Simulation summary

Task: estimate the optB88-vdW//rev-vdW-DF2 result for the surface reaction Al(CH3)2(ads) + TiF4(ads) → Al(CH3)2F(ads) + TiF3(ads) on Al-terminated Al3Ti(110) (remark: this method puts whole depositions too far uphill).
Answer: reaction energy (each species adsorbed separately) 0.46 eV

Q: What does scalar-relativistic PBE0 give for an isolated pair of neutral Br and Lu atoms (lowest electronic state found, head-on collision, by centre-of-mass energy) (remark: not checked against measurements)?
A: The distance of closest approach (at 1000 eV) is 0.673 Å and the distance of closest approach (at 3000 eV) is 0.4966 Å.

Q: What does r²SCAN+rVV10 give for the reaction Si-CH3 + HF → Si-F + CH4 of one molecule with one Si-CH3 bond in amorphous hydrogenated silicon carbonitride (a-SiCN:H) containing 39 at.% hydrogen (Si36N22C28H54 model) (attack on Si bonded to 3 N and 1 C, cleaving one typical 1.86 Å bond to C that carries 3 H and 1 Si, at 109°, 112° and 113° to that bond) (remark: this method missed its lab check on reaction energies; the glass is a bond-switching model)?
A: The free energy of reaction (each gas at 1 bar, with the by-product removed to the gas, 25 °C) is -1.65 eV, the free energy of reaction (each gas at 1 bar, with the by-product removed to the gas, 400 °C) is -1.62 eV and the free energy of reaction (each gas at 1 bar, with the by-product removed to the gas, 900 °C) is -1.55 eV.

Q: What does DFT-HSE06 give for vanadium replacing Hf in monoclinic hafnium oxide (#14) (lowest-energy configuration for each charge state) (remark: not checked against measurements)?
A: The transition level above valence band (+1/0) is 1.59 eV, the pressure coefficient of the transition level's height above the valence band (+1/0) is -12 meV/GPa and the pressure coefficient of the transition level's depth below the conduction band (+1/0) is 13 meV/GPa.

Q: What does optB88-vdW//r²SCAN+rVV10 give for the reaction [C4H9O3P]H* + MoF6 → [C4H9O3P]MoF5* + HF at a full inhibitor layer of butylphosphonic acid (bound by BuPO3H2 + OH* → PC4H10O3* + H2O; 3.4 per nm²), less one molecule per cell, on amorphous SiO2 with 4.1 OH per nm² (1.45 nm² cell) (remark: not checked against measurements; a higher saddle may lie on the way; from a constrained structure, not a true saddle; one patch of a glass that a learned potential made; the products lie above the transition state; the slab has a lower form; the top may be a constrained point on the way into the layer)?
A: The transition-state energy (relative to the separated reactants) is -0.28 eV.

Task: estimate the scalar-relativistic LDA result for an isolated system of one neutral calcium atom and one neutral mercury atom (lowest electronic state found, head-on collision, vs. center-of-mass energy) (remark: not checked against measurements).
Answer: distance of closest approach (at 1 eV) 2.382 Å, distance of closest approach (at 3 eV) 2.105 Å, distance of closest approach (at 10 eV) 1.745 Å, distance of closest approach (at 30 eV) 1.432 Å, distance of closest approach (at 100 eV) 1.123 Å and distance of closest approach (at 300 eV) 0.871 Å

Q: What does r²SCAN with spin–orbit coupling + a Boltzmann size-effect model give for L21 LuCu2In (Fuchs–Sondheimer p = 0, no grain-boundary scattering, averaged over orientations) (remark: not checked against measurements; its bulk resistivity comes from a calculation that missed its lab check)?
A: The square-wire resistivity at 295 K (5 nm wide) is 42.3 μΩ cm, the square-wire resistivity at 295 K (10 nm wide) is 28.1 μΩ cm, the square-wire resistivity at 295 K (20 nm wide) is 20.9 μΩ cm and the square-wire resistivity at 295 K (50 nm wide) is 16.7 μΩ cm.

Task: estimate the HISS result for an O monovacancy next to 2 La substituted for 2 Hf near the interface of amorphous In2O3 capped with amorphous HfO2 (in the amorphous HfO2, 2.0 Å away from interface 1) (remark: one site in one model; shallow levels aren't counted).
Answer: stable charge across the gap of amorphous In2O3 0.00 e

Q: What does ωB97X-D3(BJ) give for gaseous PtMe2 (name: dimethylplatinum)?
A: The zero-point energy is 1.969 eV.

Q: What does DFT-PBEsol give for an ordered alloy with Ga substituting for 1 of 8 In atoms in InP (indium phosphide) (#216) (In7GaP8 (F-43m), uncharged cell, pure shear stress on (111) along [11-2], other stresses zero) (remark: not checked against measurements; earlier instabilities weren't tested)?
A: The ideal shear strength (first peak of the true stress) is 4.15 GPa, the engineering shear strain at the peak stress is 31.5 % and the change in the ideal shear strength from the pure host's is 4.4 %.

Task: estimate the RPBE result for HfCo2Si2 (I4/mmm) (remark: not checked against measurements).
Answer: ballistic conductance per area (across the (001) plane) 0.754 ×10¹⁵ S/m², ballistic conductance per area (across the (100) plane) 0.502 ×10¹⁵ S/m², ballistic conductance per area (across the (110) plane) 0.483 ×10¹⁵ S/m², ballistic conductance per area (across the (101) plane) 0.538 ×10¹⁵ S/m², ballistic conductance per area (across the (111) plane) 0.510 ×10¹⁵ S/m² and ballistic conductance per area (mean over all planes) 0.592 ×10¹⁵ S/m²

Task: estimate the r²SCAN+rVV10 result for SrHfO3 (perovskite) (Pnma (No. 62), relaxed to zero stress) (remark: not checked against measurements).
Answer: shortest pseudocubic lattice constant 4.071 Å, middle pseudocubic lattice constant 4.078 Å, longest pseudocubic lattice constant 4.078 Å, volume per formula unit 67.69 Å³ and largest displacement from an ideal site 0.41 Å

Q: What does LAK on r²SCAN geometries give for an O atom (bonded to 2 In, 1 Ga and 1 Zn; 3.76 Å from the defect) at interstitial H (charge +1; as a hydroxyl; nearest metals In at 2.6 Å, Zn at 2.7 Å, In at 2.7 Å, Ga at 2.7 Å and In at 2.8 Å) in amorphous mixed oxide of indium, gallium and zinc in the atomic proportions 3:1:1 (remark: such values missed their lab check; a learned potential made the glass)?
A: The quadrupole coupling C_Q of ¹⁷O is 3.17 MHz.

Q: What does PBE0-D3(BJ) give for gaseous Al(vinyl)Cl2?
A: The dipole moment is 2.20 D, the HOMO energy is -8.55 eV, the calculated HOMO-LUMO gap is 6.89 eV, the zero-point energy is 119.3 kJ/mol, the standard entropy at 298 K is 353 J/(mol K) and the harmonic wavenumber of the strongest infrared band is 601 cm-1.

Q: What does DFT-PBEsol give for NiH (Fm-3m) (r2SCAN structure)?
A: The product ρλ of resistivity and mean free path (constant mean free path) is 6.93 ×10⁻¹⁶ Ω m².

Q: What does r²SCAN+rVV10 give for tricarbonyl(trimethylenemethane)ruthenium adsorbed on a full inhibitor layer of pyridine (bound by pyridine + H* → C5H6N*; 1.4 per nm²), less one molecule per cell, on amorphous TiO2 film surface with an areal OH density of 4.1/nm² (supercell area of 1.46 nm²) (remark: not checked against measurements; one patch of a glass that a learned potential made)?
A: The molecular adsorption energy (negative if bound) is -0.69 eV.

Task: estimate the DFT (LDA) result for rutile TiO2 with 1 Si for Ti in 16 formula units (stress-free, space group Fmmm, the ideal rutile cell's axes a ≤ b) (remark: the same calculation in PBEsol on the r2SCAN+rVV10 structure missed its lab check).
Answer: optical permittivity along a 7.07, optical permittivity along b 7.07 and optical permittivity along c 8.46

Q: What does HSE06 (relaxed in HSE06) give for F on O's site in amorphous In-Zn oxide (In:Zn = 1:2) (at an O site originally bonded to In at 2.11 Å, In at 2.13 Å, In at 2.26 Å, In at 2.32 Å, Fermi level at the conduction band minimum, against ½F2 and ½O2) (remark: a learned potential made the glass; not checked against measurements; one site in one model; includes a lasting rearrangement of the glass)?
A: The formation energy (charge +1) is -1.09 eV.

Task: estimate the r²SCAN-D4//PBE0-D3(BJ) result for the gas-phase reaction Sn(vinyl)Cl3 → SnHCl3 + C2H2 (remark: not checked against measurements).
Answer: reaction enthalpy at 298 K 182.6 kJ/mol

Task: estimate the transition-state theory on rev-vdW-DF2//r²SCAN+rVV10 result for the reaction Ta(NMe2)5 → Ta(NMe2)4* + NMe2* (Ta(NMe2)5 = pentakis(dimethylamido)tantalum) at a full inhibitor layer of butanethiol (bound by BuSH → C4H9* + S* + ½ H2; 2.7 per nm²) on clean tungsten (110) surface (cell footprint 1.48 nm², gas pressure set to 10 Pa) (remark: not checked against measurements; a product has no bond to the surface, and might desorb; an unconfirmed saddle; the inhibitors move aside, over an unknown barrier; with estimated vibrations).
Answer: log10 of the reverse rate constant in s⁻¹ (250 °C) 2.3

Q: What does ωB97M-V//ωB97X-D3(BJ) give for the gas-phase reaction GeCl3(NiPr2)⁻ → GeCl2(NiPr2)⁻ + Cl (remark: not checked against measurements)?
A: The dissociation energy at 0 K is 2.06 eV.

Q: What does r²SCAN+rVV10 give for 1,4-di-tert-butyl-1,4-diazabutadiene adsorbed on bare Cu(111) (molecularly adsorbed at 0.67 per nm²) (remark: this method missed its lab check)?
A: The adsorption energy (negative if bound) is -1.69 eV.

Task: estimate the ωB97M-V//ωB97X-D3(BJ) result for the reaction Co(SiCl3)(CO)3(g) → Co(SiCl3)(CO)2(g) + CO(g) (remark: not checked against measurements; far from the other functionals; the double hybrid and the other functionals disagree; a ground state's spin is unsure).
Answer: bond dissociation energy at 0 K 1.05 eV

Q: What does harmonic transition-state theory on rev-vdW-DF2 give for the surface reaction Si(CH3)(OC(CH3)(CHC(CH3)(O)))(ads) → SiOC(CH3)(CHC(CH3)(O))(ads) + CH3(ads) on Ir(111) (remark: this method missed its lab check on barriers)?
A: The log10 of the forward rate constant in s⁻¹ (200 °C) is 1.0, the log10 of the forward rate constant in s⁻¹ (300 °C) is 3.0, the log10 of the forward rate constant in s⁻¹ (400 °C) is 4.5 and the log10 of the backward rate constant in s⁻¹ (300 °C, per site at unit coverages) is 8.5.

Task: estimate the DFT-r2SCAN result for an O atom (bonded to 3 In; to 3 In and 1 Zn without the defect; 3.44 Å from the defect) at interstitial H (charge -1; as a hydroxyl; nearest metals Zn at 2.4 Å, Zn at 2.4 Å, Zn at 2.5 Å, In at 2.8 Å and In at 2.9 Å) in amorphous In-Ga-Zn oxide (In:Ga:Zn = 3:1:2) (remark: such values missed their lab check; a learned potential made the glass; metals trap two of the electrons, and in HSE06 such forms are almost never as stable as charge +1; the sign means little, as η is near 1).
Answer: quadrupole coupling C_Q of ¹⁷O 4.06 MHz and field-gradient asymmetry η 0.95

Q: What does PBE0-D3(BJ) give for the gas-phase reaction InCl2(NEt2) → InCl2 + NEt2?
A: The In-N distance to the leaving ligand in the reactant is 1.996 Å, the total Wiberg-Mayer bond order to the leaving ligand is 0.95, the relaxed force constant of the bond that breaks is 274 N/m, the Bader charge on the leaving ligand in the reactant is -0.43 e and the electronic dissociation energy to unrelaxed fragments is 237 kJ/mol.

Q: What does ωB97X-D3(BJ) give for gaseous Rh(Me-amd)(cod) (name: (1,5-cyclooctadiene)(N,N'-dimethylacetamidinato)rhodium)?
A: The Hirshfeld charge on the Rh atom is 0.33 e, the Hirshfeld charge on the N,N'-dimethylacetamidinato ligand is -0.18 e and the Hirshfeld charge on the 1,5-cyclooctadiene ligand is -0.15 e.

Q: What does harmonic transition-state theory on r²SCAN+rVV10//rev-vdW-DF2 give for the elementary step SiH2I* + * → SiH2* + I* on C54-TiSi2(111) with Si termination (remark: the same calculation in rev-vdW-DF2 missed its lab check on barriers)?
A: The log10 of the forward rate constant in s⁻¹ (200 °C) is 11.7, the log10 of the forward rate constant in s⁻¹ (300 °C) is 11.8, the log10 of the forward rate constant in s⁻¹ (400 °C) is 11.9 and the log10 of the backward rate constant in s⁻¹ (300 °C, per site at unit coverages) is 9.5.

Task: estimate the DFT-r2SCAN result for Gd+Ta co-substituted ZrO2 with the tetragonal P42/nmc structure (cation-site fractions: 6.25% Gd, 6.25% Ta) (0 GPa, Zr28Gd2Ta2O64 quasirandom supercell, single configuration) (remark: the same calculation in r2SCAN+rVV10 missed its lab check).
Answer: mean static permittivity (at fixed strain) 58.1, lowest principal static permittivity (at fixed strain) 20.5, middle principal static permittivity (at fixed strain) 70.7 and highest principal static permittivity (at fixed strain) 83.0

Task: estimate the RPBE//rev-vdW-DF2 result for MoF adsorbed on the Mo(321) surface (remark: the same calculation in rev-vdW-DF2 missed its lab check).
Answer: formation energy (against Mo(s), HF(g) and H2(g)) -1.08 eV

Q: What does r²SCAN + Boltzmann transport with a constant mean free path give for Lu2Zn17 (#166) (structure optimized with r2SCAN) (remark: not checked against measurements)?
A: The transverse orbital magnetoresistance Δρ/ρ (averaged over three axes, with field times mean free path at 100 T nm) is 4.7 %, the transverse orbital magnetoresistance Δρ/ρ (averaged over three axes, with field times mean free path at 1000 T nm) is 96 %, the longitudinal orbital magnetoresistance Δρ/ρ (averaged over three axes, with field times mean free path at 100 T nm) is 2.5 % and the longitudinal orbital magnetoresistance Δρ/ρ (averaged over three axes, with field times mean free path at 1000 T nm) is 34 %.

Task: estimate the optB88-vdW//rev-vdW-DF2 result for Hf5Si4 (#92).
Answer: formation energy -0.73 eV per atom